DFT results

1. PdAg (space group P6̄m2, hexagonal): PBEsol+DMFT maximum dynamically screened moment of a d shell in the paramagnetic state 0.033 μ_B, instantaneous d-shell moment (maximum over sites) 0.601 μ_B, quasiparticle mass enhancement 1/Z 1.046
2. TaPt₂Ni (space group I4̄m2, tetragonal): PBEsol+DMFT maximum dynamically screened moment of a d shell in the paramagnetic state 0.047 μ_B, instantaneous d-shell moment (maximum over sites) 1.028 μ_B, quasiparticle mass enhancement 1/Z 1.110
3. HfTi₂C (space group Cmmm, orthorhombic): PBEsol+DMFT maximum dynamically screened moment of a d shell in the paramagnetic state 0.105 μ_B, instantaneous d-shell moment (maximum over sites) 1.589 μ_B, quasiparticle mass enhancement 1/Z 1.119
4. Fe₂InB₂ (space group Cmmm, orthorhombic), constrained to the Fe₂AlB₂ lattice: PBEsol+DMFT maximum dynamically screened moment of a d shell in the paramagnetic state 0.580 μ_B, instantaneous d-shell moment (maximum over sites) 1.735 μ_B, quasiparticle mass enhancement 1/Z 1.855